Simulation summary

We ran HSE on orthorhombic yttrium orthoborate (YBO₃) (space group Cmcm, no. 63) and found that its calculated band gap is 6.01 eV.
We ran r²SCAN on K2Hf2As2O (space group I4/mmm) and found that its volume is 23.3 Å³/atom.
We ran HSE on orthorhombic CuLa₂TlSe₄ (space group Cmcm, no. 63) and found that its calculated band gap is 1.71 eV.
We ran r²SCAN on Mg2Ru3TaO12 (space group I41md) and found that its spin polarisation of a current along its best direction is 0.0 %, its largest altermagnetic splitting is 0.00 eV, its mean altermagnetic splitting is 0.000 eV and its lead of the best altermagnetic order over the best other is -1.6 meV per magnetic atom.
We ran r²SCAN on monoclinic Mn₄K₃O₈ (space group C2/m, no. 12) and found that its density is 3.98 g/cm³ and its cohesive energy is 4.55 eV/atom.
We ran r²SCAN+U on monoclinic VCdF₄ (space group P2/c, no. 13) and found that its largest atomic moment is 2.28 μB, its magnetisation is 0.00 T and its lead of parallel spins over the best other order is -2 meV per magnetic atom.
We ran r²SCAN on tetragonal NbInO₃ (space group I4̄2d, no. 122) and found that its formation energy is -2.29 eV/atom.
When orthorhombic mercury(II) hydride (HgH₂) (space group Cmc2₁, no. 36) is calculated with r²SCAN+D4, the density is 6.90 g/cm³ and the energy above competing phases is 318 meV/atom.